La on Mo's site in a stack of amorphous Al2O3 between Mo(110) electrodes with 6.2 more O per nm² (in the electrode's outer plane at interface 1, at a site bonded to 6 Mo + 3 O, 8.9×10¹³ per cm²) was studied in r2SCAN meta-GGA (remark: one site in one model), where its length of the La atom's shortest bond, to O equals 2.35 Å and its Bader charge of the La atom equals 1.50 e.